VMoNi14 (Imm2) by SOGGA (remark: doubtful: it includes the strain energy of another functional's geometry) → formation enthalpy -0.1 eV atom⁻¹
Mn4Fe3Ni (I4/mmm) by MACE-MPA-0 (machine-learned potential) → G_VRH 81.36 GPa, Hill Young's modulus EH 199.7 GPa, stiffness matrix element C11 276.1 GPa, stiffness matrix element C12 -8.27 GPa, stiffness matrix element C13 99.29 GPa, stiffness matrix element C33 165.5 GPa
Mo2IrO6 (P-3m1), external pressure of 7.5 GPa by SCAN (remark: not the ground state) → computed band gap 0.0 eV
Ti5C4N (Immm) by OFR2 (remark: doubtful: it includes the strain energy of another functional's geometry) → formation enthalpy -1.3 eV atom⁻¹
HfAuZn4 (P6/mmm) by PBEsol+SOC → DOS near EF (about ±0.2 eV) 0.365 states/eV per atom
Rb2TeSeS4 (P1), ε_[001] = +1.2%, uniaxial by HSE03+SOC → computed band gap 1.8 eV
Y2ScZn6Al6 (Fmmm), ε_[001] = +1.2%, uniaxial by PET-OMat-S (machine-learned potential) → strain energy 0.860 meV per atom, uniaxial stress σ (positive in tension) 1.266 GPa
WB2 (R-3m) by DFT (LDA) → formation enthalpy -0.4 eV atom⁻¹
LaYO2Te (I4mm), -2.4% equibiaxial strain in (001) by r²SCAN+rVV10 → electron effective mass 4.24 mₑ
Sc2TeN (P4/mmm) by PET-OMAD-S (machine-learned potential) → lowest q = 0 optical phonon frequency ν_opt (minus sign if imaginary) -251.4 cm^-1
LiHfIrSn (F-43m) by DFT (r2SCAN) → electron effective mass 4.79 mₑ
MgLa2SnO6 (R-3) by SG4 → electron effective mass 0.71 mₑ
Fe2In3 (P-3m1), +1% equibiaxial strain in (0001) by DFT-PBEsol → a-axis length 4.479 Å, unit-cell edge length c 5.327 Å, crystallographic density Dx 8.185 g/cm^3, average distance from each atom to its closest neighbor 2.574 Å, shortest center-to-vertex distance in the In coordination polyhedron 2.557 Å, longest In bond length in the first coordination shell 3.275 Å
Hf2TaS2Se4 (P3m1), ε_[0001] = -1.6%, uniaxial by MS-PBEl → DOS near EF (about ±0.2 eV) 0.296 states/eV per atom
Ba2SeH2 (I4/mmm), +1.6% strain along the [100] axis, no transverse cell relaxation by DFT (r2SCAN) (remark: doubtful: two programs disagree under PBEsol) → orientationally averaged effective hole mass (harmonic average) 2.161 mₑ
FeCo2Al3 (I4/mmm), I4/mmm order with 56% unlike pairs by hybrid DFT (HSE06) → computed band gap 0.0 eV